With HSE06 on r2SCAN geometries, we obtain for an O atom (neighbours In at 2.14 Å (which has 5 O), In at 2.20 Å (5 O), In at 2.25 Å (4 O), In at 2.40 Å (6 O); 2.35 Å from the defect) at an O vacancy holding one H (charge -1; as H on metal; the missing O was bonded to 2 In and 1 Ga; nearest metals Ga at 1.5 Å, In at 2.0 Å, In at 2.6 Å, In at 3.2 Å and Ga at 3.2 Å) in a-InGaO (In:Ga = 2:1) (remark: such values missed their lab check; a learned potential made the glass; it may ionize in a larger cell; metals trap two of the electrons, and in HSE06 such forms are almost never as stable as charge +1) a NQCC C_Q for ¹⁷O of -2.51 MHz and a quadrupolar asymmetry of 0.81. With LAK on r2SCAN geometries, we obtain for an O atom (bonded to 2 In and 1 Ga; 3.10 Å from the defect) at an O vacancy with one H 2.4 Å away (charge -1; as H on metal; the missing O was bonded to 1 Ga and 2 Zn; the metals nearest to the vacant site are Zn at 1.5 Å, Ga at 1.6 Å, Zn at 1.6 Å, Zn at 3.5 Å and Ga at 3.6 Å) in low-density amorphous InGaZnO<sub>4</sub> (5.24 g/cm³) (remark: such values missed their lab check; a learned potential made the glass; metals trap two of the electrons, and in HSE06 such forms are almost never as stable as charge +1) a NQCC C_Q for ¹⁷O of 4.15 MHz. Calculations on an O atom (bonded to 3 Ga at 1.81 to 2.05 Å) in amorphous In-Ga-Zn-O (In:Ga:Zn = 1:4:1) (defect-free, quenched sample 6) with r2SCAN meta-GGA (remark: such values missed their lab check; a learned potential made the glass) yield a NQCC C_Q for ¹⁷O of 5.57 MHz and a quadrupolar asymmetry of 0.34. Calculations on an O atom (neighbours In at 2.05 Å (which has 5 O), In at 2.09 Å (5 O), In at 2.19 Å (5 O); 2.44 Å from the defect) at interstitial H (charge -1; as H on metal; nearest metals In at 1.8 Å, In at 1.9 Å, In at 2.9 Å, In at 3.2 Å and In at 3.3 Å) in a-InGaO (In:Ga = 3:1) with HSE06 on r2SCAN geometries (remark: such values missed their lab check; a learned potential made the glass; usually not the lowest form at this charge) yield a NQCC C_Q for ¹⁷O of 5.15 MHz and a quadrupolar asymmetry of 0.77.